DFT results

Calculations on an O atom (bonded to 1 In, 2 Ga and 1 Zn; 2.87 Å from the defect) at an O vacancy holding one H (charge +1; as H on metal; the missing O was bonded to 1 In and 2 Zn; nearest metals Zn at 1.8 Å, In at 2.2 Å, Zn at 2.9 Å, Ga at 3.1 Å and Ga at 3.2 Å) in InGaZnO$_4$ in a low-density amorphous state at 5.24 g/cm³ with r2SCAN (remark: such values missed their lab check; a learned potential made the glass) yield a quadrupole coupling C_Q of ¹⁷O of -2.72 MHz and a field-gradient asymmetry η of 0.21.